With r2SCAN, we obtain for Mg2AsP7 (P1) (-2% isotropic strain within the (001) plane) a lowest ω_opt(Γ) (< 0 if imaginary) of 124.5 cm^-1. Calculations on Al3NP2 (P63mc) with r2SCAN yield a lowest ω_opt(Γ) (< 0 if imaginary) of 64.94 cm^-1. With MACE-MPA-0+D3(BJ) (machine-learned potential), we obtain for AlYCl6 (C2) a lowest ω_opt(Γ) (< 0 if imaginary) of 52.10 cm^-1. Calculations on ZnAu3 (P-6m2) with MACE-MPA-0 (machine-learned potential) yield a lowest ω_opt(Γ) (< 0 if imaginary) of 35.50 cm^-1.